Calculated properties

cubic TiAl3, under +1.5% shear between [110] and [001]
functional: hybrid DFT (HSE06)
density of states within about 0.2 eV of the Fermi energy: 0.493 states/eV per atom
average Fermi velocity: 5.813 10⁵ m/s
E(ε) − E(0): 0.830 meV/atom
tangential stress: 1.193 GPa